Calculated properties

compound, space group, theory, result
magnesium boride MgB, R-3m, r²SCAN, interband ε2 (3 eV) 19; interband ε2 (5 eV) 1.8
rubidium iron chloride RbFeCl4, Pnma, r2SCAN+U+rVV10, Curie Weiss temperature -37 K
intermetallic La8CoIr2, C2/m, r²SCAN, formation energy -0.35 eV per atom
Cs4CdSb2Cl12, R-3m, r2SCAN+rVV10, bulk over shear modulus 1.98; longitudinal sound speed 2.91 km/s; transverse sound speed 1.60 km/s; mean sound speed 1.78 km/s; Debye temperature 168 K; minimum lattice thermal conductivity 0.34 W/(m K)
intermetallic TiMn2Ir3, Cmmm, r²SCAN, "electrons per atom (filled shells, Ti 3d) 2.8; band centre from the Fermi level (filled shells, Ti 3d) -3.07 eV; electrons per atom (filled shells, Mn 3d) 5.5; band centre from the Fermi level (filled shells, Mn 3d) -2.83 eV; electrons per atom (filled shells, Ir 5d) 8.1; band centre from the Fermi level (filled shells, Ir 5d) -3.20 eV"
yttrium nickel phosphide YNi4P2, P42/mnm, r²SCAN, states at the Fermi level 0.72 per eV per atom
C13H15N3O8, P-1, r2SCAN+rVV10, formation energy -0.50 eV per atom
NH4(HF)4F, I41/a, r2SCAN+rVV10, formation energy -1.41 eV per atom
intermetallic NbCuZnGa, Pmmm, r²SCAN, resistivity times mean free path along worst axis 19.3 ×10⁻¹⁶ Ω m²
PbP2O7, P21, r²SCAN, energy above hull 35 meV/atom; cohesive energy 4.88 eV/atom; density 4.47 g/cm³; formation energy with spin-orbit coupling -1.908 eV/atom
ZrH2Cl3, P63/mmc, r2SCAN+rVV10, net magnetic moment 0.02 μB per atom
cesium lead mercury chloride CsPbHgCl5, C2/c, r2SCAN+rVV10, energy above hull 77 meV/atom; cohesive energy 2.81 eV/atom; density 4.36 g/cm³; formation energy with spin-orbit coupling -1.370 eV/atom